Calculated properties

monoclinic sodium tin oxide (Na₄SnO₃) in Cc
functional: HSE06
calculated least direct gap: 2.77 eV
calculated band gap with spin-orbit coupling: 2.62 eV
calculated least direct gap with spin-orbit coupling: 2.77 eV

V2Ni6Pd in C2/m
functional: r2SCAN
calculated band gap: 0.00 eV

orthorhombic yttrium cobalt antimonide (Y₁₂Co₅Sb) in Immm
functional: r2SCAN
field gradient Vzz (Sb): 3.15 ×10²¹ V/m²
field gradient's asymmetry (Sb): 0.40
quadrupole coupling size (Sb): 41.3 MHz
highest NQR line (Sb): 12.0 MHz

LaPaN2Te in I4mm
functional: r²SCAN + SOC
valence spin splitting: 0.00 meV
valence spin splitting coefficient α: 0.13 eV Å
conduction spin splitting: 160 meV
conduction spin splitting coefficient α: 0.53 eV Å